Computed values

HSE06 on r2SCAN geometries predicts that an Ga atom inserted into amorphous TiO2 (defect charge +3, ensemble average over cells) (remark: not checked against measurements; a learned potential made the glass; a lower path may be missing) has a migration energy barrier to a distance of 10 Å, referenced to the lowest site of 2.07 eV.
HSE06 on r2SCAN geometries gives an Co atom inserted into amorphous AlN (defect charge +1, ensemble average over cells) (remark: not checked against measurements; a learned potential made the glass; a saddle is unconfirmed) a migration energy barrier to a distance of 10 Å, referenced to the lowest site of 2.61 eV.
r2SCAN+rVV10 on r2SCAN geometries predicts that an Rh atom inserted into amorphous SrTiO3 (defect charge +1, ensemble average over cells) (remark: not checked against measurements; a learned potential made the glass) has a migration energy barrier to a distance of 10 Å, referenced to the lowest site of 2.56 eV.
r²SCAN gives an extra Y atom in PSG with P:Si = 1:8 (defect charge +1, ensemble average over cells) (remark: not checked against measurements; the glass is a bond-switching model; a lower path may be missing; charge or spin leaves the guest in some cells) a migration energy barrier to a distance of 10 Å, referenced to the lowest site of 4.82 eV.
HSE06 on r2SCAN geometries gives an extra Co atom in amorphous Si4O5N2 (charge +1, mean over cells) (remark: not checked against measurements; a learned potential made the glass) a migration energy barrier to a distance of 10 Å, referenced to the lowest site of 1.61 eV.
DD-PBE0 on r2SCAN geometries gives an interstitial Rh atom in a-SiO2 with an OH:Si ratio of 1:6 (defect charge 0, ensemble average over cells) (remark: not checked against measurements; the glass is a bond-switching model; a lower path may be missing) a migration energy barrier to a distance of 10 Å, referenced to the lowest site of 1.73 eV.
DD-PBE0 on r2SCAN geometries predicts that an Ti atom inserted into amorphous Si3N4 (defect charge 0, ensemble average over cells) (remark: not checked against measurements; a learned potential made the glass; the guest binds to a flaw of the glass in some cells; a lower path may be missing; charge or spin leaves the guest in some cells) has a migration energy barrier to a distance of 10 Å, referenced to the lowest site of 4.12 eV.
PBEsol on r2SCAN geometries predicts that an Mo atom inserted into amorphous WO3 (defect charge +6, ensemble average over cells) (remark: not checked against measurements; a learned potential made the glass; a saddle is unconfirmed; a lower path may be missing; the glass settles at the lowest site, which raises the barrier) has a migration energy barrier to a distance of 10 Å, referenced to the lowest site of 3.18 eV.
r2SCAN+rVV10 on r2SCAN geometries gives an interstitial Ir impurity in hydrogenated silicon carbonitride dielectric (amorphous SiCN:H, [H] = 21 at.%) (defect charge +1, ensemble average over cells) (remark: not checked against measurements; the glass is a bond-switching model; a saddle is unconfirmed; the guest binds to a flaw of the glass in some cells; a lower path may be missing) a migration energy barrier to a distance of 10 Å, referenced to the lowest site of 5.89 eV.
DD-PBE0 on r2SCAN geometries gives an interstitial Mo impurity in hydrogenated silicon carbonitride dielectric (amorphous SiCN:H, [H] = 21 at.%) (defect charge 0, ensemble average over cells) (remark: not checked against measurements; the glass is a bond-switching model; the guest binds to a flaw of the glass in some cells; a lower path may be missing; the glass settles at the lowest site, which raises the barrier) a migration energy barrier to a distance of 10 Å, referenced to the lowest site of 5.68 eV.
r2SCAN+rVV10 on r2SCAN geometries gives an Ru atom inserted into amorphous Y2O3 (defect charge 0, ensemble average over cells) (remark: not checked against measurements; a learned potential made the glass; an electronic state is unsure; a lower path may be missing) a migration energy barrier to a distance of 10 Å, referenced to the lowest site of 2.97 eV.
r2SCAN+rVV10 on r2SCAN geometries gives an Ag atom inserted into amorphous La2O3 (defect charge 0, ensemble average over cells) (remark: not checked against measurements; a learned potential made the glass; the glass settles at the lowest site, which raises the barrier; charge or spin leaves the guest in some cells) a migration energy barrier to a distance of 10 Å, referenced to the lowest site of 2.08 eV.
PBEsol on r2SCAN geometries predicts that an extra Ni atom in amorphous TiO2 (charge +2, mean over cells) (remark: not checked against measurements; a learned potential made the glass; a lower path may be missing; an electronic state is unsure) has a migration energy barrier to a distance of 10 Å, referenced to the lowest site of 1.79 eV.
HSE06 on r2SCAN geometries predicts that an Mo atom inserted into amorphous Zn2SiO4 (defect charge 0, ensemble average over cells) (remark: not checked against measurements; a learned potential made the glass; charge or spin leaves the guest in some cells; an electronic state is unsure; a saddle is unconfirmed; a lower path may be missing) has a migration energy barrier to a distance of 10 Å, referenced to the lowest site of 2.81 eV.